Simulation summary

Cu3Ga3Si5P8S4 (I-4)
functional: a search for surface states (r2SCAN)
remark: may differ on a face or cut of like energy; a learned potential puts a cut that couldn't be used 0.13 J/m² lower
calculated portion of the bandgap spanned by surface states: 1.42 eV